crystal, symmetry, theory, remark, result
rhombohedral MgAl2TiO6, R-3, DFT (PBEsol), doubtful, reciprocal of the direction-averaged inverse hole effective mass 1.090 m0
tetragonal CsSn2F5, I4/mmm, WC, -, reciprocal of the direction-averaged inverse hole effective mass 0.941 m0; shear modulus (VRH average) 16.48 GPa; Hill Young's modulus EH 43.20 GPa; elastic constant C11 107.3 GPa; elastic constant C12 35.75 GPa
rhombohedral CdMg3S3Se, R3m, r²SCAN+rVV10, -, reciprocal of the direction-averaged inverse hole effective mass 0.575 m0
tetragonal Na2ZnSiTe4, I-4, SCAN+rVV10, -, reciprocal of the direction-averaged inverse hole effective mass 0.428 m0
cubic NaRbKSb, F-43m, HLE17, doubtful, reciprocal of the direction-averaged inverse hole effective mass 2.688 m0
YInO3, Pna21, DFT (r2SCAN), -, reciprocal of the direction-averaged inverse hole effective mass 1.421 m0
tetragonal LaScO2Te, I4mm, DFT (LDA), -, reciprocal of the direction-averaged inverse hole effective mass 0.453 m0
tetragonal Rb2PoCl6, I4/m, DFT (PBEsol), doubtful, reciprocal of the direction-averaged inverse hole effective mass 2.277 m0
monoclinic GeTiO3, P21/m, rVV10, -, reciprocal of the direction-averaged inverse hole effective mass 1.296 m0; highest zone-center phonon frequency of the computed cell 767.8 1/cm
K2SrCdCl6, Fm-3m, AK13, -, reciprocal of the direction-averaged inverse hole effective mass 1.279 m0
GaAl6As5Sb2, R3m, DFT (r2SCAN), -, reciprocal of the direction-averaged inverse hole effective mass 0.260 m0
trigonal RbLiGeF6, P312, AM05, doubtful, reciprocal of the direction-averaged inverse hole effective mass 8.360 m0